Calculated properties

| compound | case | functional | remark | segregation energy from a substitutional site in bulk NiSi (negative if bound) [eV] |
|---|---|---|---|---|
| W_Si substitutional defect at the (110) twin boundary in MnP-type NiSi | solute swapped for a Si atom 1.9 Å from the plane of the boundary, one per 0.68 nm² of boundary area | r²SCAN | not checked against measurements | -0.60 |